{"compound": "ZrPtAl", "space_group": "P-62m", "method": "OFR2", "remark": "doubtful: it relaxed to a cell whose proportions differ from the given one's by over 8%", "density of states within about 0.2 eV of the Fermi energy [states/eV per atom]": 0.601}
{"compound": "ferroelectric LiNbO3", "space_group": "R3c", "method": "HSE06", "calculated E_g^dir [eV]": 5.153, "measured": "smallest direct gap 4.0 eV (single crystal, 298 K, direct transition)"}
{"compound": "Mg7CuO8", "space_group": "R-3m", "system": "at 5 GPa", "method": "r2SCAN", "a-axis length [Å]": 2.943, "unit cell dimension c [Å]": 57.62, "D_calc [g cm⁻³]": 4.168, "avg. NN distance r_NN [Å]": 2.076, "minimum distance from O to its nearest neighbors [Å]": 2.058, "maximum first-shell O–neighbour separation r_max [Å]": 2.107}
{"compound": "TaZrSe2", "space_group": "P63/mmc", "method": "r²SCAN+SOC", "formation energy [eV per atom]": -0.61}